DFT results

According to DFT (LDA), CuAlTe2 (space group P3m1) (+1% biaxial strain in the (0001) plane) has a lowest optical phonon frequency at Γ (imaginary shown as negative) of 30.68 1/cm.
According to MACE-MPA-0 (machine-learned potential), CdSiCS (space group #156) has a lowest optical phonon frequency at Γ (imaginary shown as negative) of 67.65 1/cm.
At the WC level, ordered Sc$_{0.5}$In$_{0.5}$N (space group #123) shows a lowest optical phonon frequency at Γ (imaginary shown as negative) of 150.0 1/cm.
According to SevenNet-l3i5+D3(BJ) (machine-learned potential), InAl3O6 (space group R3) has a lowest optical phonon frequency at Γ (imaginary shown as negative) of 181.4 1/cm.
At the SevenNet-l3i5 (machine-learned potential) level, Al7P3As4 (space group C2) shows a lowest optical phonon frequency at Γ (imaginary shown as negative) of 91.92 1/cm.
According to DFT-PBEsol, ordered CdS$_{0.5}$Te$_{0.5}$ (space group #156) has a lowest optical phonon frequency at Γ (imaginary shown as negative) of 31.65 1/cm.
At the PW91 level, a sheet of TaS$_{2}$ shows a lowest optical phonon frequency at Γ (imaginary shown as negative) of 217.6 1/cm.
According to DFT (r2SCAN), ZrTiCo2P2 (space group P-4m2) has a lowest optical phonon frequency at Γ (imaginary shown as negative) of 165.3 1/cm, a ⟨ε$_{∞}$⟩ of 16.90 and a mean long-wavelength refractive index of 4.111.